Calculated properties

the reaction Al(acac)Cl2* → Al(acac)Cl* + Cl* on Al-terminated θ-CuAl2(001) (acac: acetylacetonate) was studied in harmonic transition-state theory on optB88-vdW//rev-vdW-DF2 (remark: the same calculation in rev-vdW-DF2 missed its lab check on barriers; the surface itself rearranges), where its log10(k_rev/s⁻¹) at 300 °C, per site at unit coverages equals 8.6.
Gallium on the indium site (Ga_In) in wurtzite indium(III) nitride (neutral charge state, isotropic average) was studied in r2SCAN + T-matrix and Boltzmann transport (remark: this method missed its lab check), where its κL at 300 K with 1 × 10¹⁷ defects/cm³ equals 118 W/m·K, its κph (T = 300 K, n_def = 1 × 10¹⁸ cm⁻³) equals 116 W/m·K, its lattice heat conductivity for 1 × 10¹⁹ defects per cubic centimeter at 300 K equals 107 W/m·K, its kph (300 K, defect conc. 1e20 cm⁻³) equals 75.5 W/m·K and its kL (300 K, defect conc. 1e21 cm⁻³) equals 35.6 W/m·K.